Simulation summary

## KIn3P2Te2 (space group P-4m2)
CAM-B3LYP results
calculated smallest direct gap: 3.763 eV

## O9 P2 Ti2 (space group P2_1/c, No. 14), under uniaxial strain of +0.8% in the [010] direction
HSE06 results
calculated smallest direct gap: 4.773 eV

## K2PbCl4 (space group C2/m)
HSE06 results
calculated smallest direct gap: 4.500 eV

## Br2 I6 Nb1 Ta1 (space group C2, No. 5)
LDA results
calculated smallest direct gap: 0.271 eV

## RbKOsO2F4 (space group Cm), at 4 GPa
HSE06 results
calculated smallest direct gap: 3.205 eV

## In6WO12 (space group R-3), +5.4% shear strain between [1-100] and [0001]
PBE0@PBE results
calculated smallest direct gap: 4.344 eV

## Mg3HgS3Se (space group Amm2)
PBEsol results
calculated smallest direct gap: 1.506 eV

## Ag1 Cu2 S4 Sb1 (space group I-42m, No. 121)
N12 results
remark: doubtful: the gap is so narrow that the bands may be crossed or inverted
calculated smallest direct gap: 0.110 eV

## FeGa3 (space group P42/mnm), +6.75% shear strain between [100] and [001]
PBEsol results
calculated smallest direct gap: 0.624 eV

## Ca1 Pb1 Sn1 Sr1 Te4 (space group P2/m, No. 10), ε = +3% along [010], all other strain components zero
HSE06 results
calculated smallest direct gap: 1.707 eV
hole mass (harmonic mean over directions): 0.333 m_e
energy relative to the unstrained cell: 5.859 meV/atom
uniaxial stress, positive in tension: 1.866 GPa

## K2NaSbO4 (space group I-4)
HSE06 results
remark: doubtful: it relaxed to a cell whose proportions differ from the given one's by over 8%
calculated smallest direct gap: 4.496 eV

## C6H8N2O3 (space group C2/c), at 6 GPa
LDA results
calculated smallest direct gap: 2.881 eV